First-principles data

At the DFT-r2SCAN level, CaNi₄Al₈ [#139] shows a D(E_F) of 0.30 per eV per atom. At the DFT-r2SCAN level, SrPd2P4 [Fddd] shows an ε′(633 nm) of 5.9 and an optical dielectric constant (imaginary part, 633 nm) of 11. At the DFT-r2SCAN level, NbO2 [Pbca] shows a Drude plasma frequency of 0.72 eV, an RMS Fermi velocity of 1.39 ×10⁵ m/s, a ρ_0λ product of 140 ×10⁻¹⁶ Ω m², a plasma frequency along the direction where it is lowest of 0.15 eV, a ħω_p (max) of 0.92 eV and a resistivity–mean free path product along the best axis of 87.0 ×10⁻¹⁶ Ω m². At the DFT-r2SCAN level, Sr₅Ca [#65] shows a V/N of 54 Å³/atom. According to r2SCAN+rVV10, LaMgInTe₃ [#63] has a La 5d electron count per atom (filled states) of 1.9, a La 4f electron count per atom (filled states) of 0.2, a barycentre of the filled part of the La 4f band referenced to the valence band edge E_v of -1.28 eV, an In 5s electron count per atom (filled states) of 1.9, a barycentre of the filled part of the In 5s band referenced to the valence band edge E_v of -3.27 eV and an In 5p electron count per atom (filled states) of 1.1. At the r2SCAN+rVV10 level, BaMn₄Se₈ [#166] shows an elastic stiffness C11 of 67.1 GPa, an elastic stiffness C12 of 24.8 GPa, an elastic stiffness C13 of 11.9 GPa, an elastic stiffness C33 of 39.0 GPa, an elastic stiffness C44 of 2.8 GPa and an elastic stiffness C14 of 3.2 GPa. According to DFT-r2SCAN, SrIr₂Sn₂ [#139] has a density of states at the Fermi level with spin-orbit coupling of 0.28 per eV per atom. According to r2SCAN+U, Rb₂FeF₄ [#139] has a CBM effective mass of 0.51 mₑ. According to r2SCAN+U, CaUTaO₆ [#163] has a density of states effective mass for electrons of 11 mₑ, a N_C (300 K) of 8.6e+20 per cm³, a separation between the lowest conduction band and the next one of the same spin of 0.00 eV, a ΔE from CBM to opposite-spin CBM of 0.30 eV, a hole DOS mass m_dh of 27 mₑ and an effective DOS N_v (T = 300 K) of 3.5e+21 per cm³. According to DFT-r2SCAN, YCuGa₅ [#123] has an abs. cross section per particle volume (small sphere in water, 400–700 nm) of 11 μm²/μm³ and an abs. cross section per particle volume (small sphere in water, 700–1350 nm) of 3.4 μm²/μm³. According to DFT-HSE06, CuMnBr₃ [#11] has a calculated minimum direct energy gap of 3.30 eV. At the DFT-r2SCAN level, RbK3Cr2O8 [P-3m1] shows an average QTAIM atomic volume of Rb of 25.9 Å³, an average QTAIM atomic volume of K of 21.2 Å³, an average QTAIM atomic volume of Cr of 7.3 Å³ and an average QTAIM atomic volume of O of 18.8 Å³.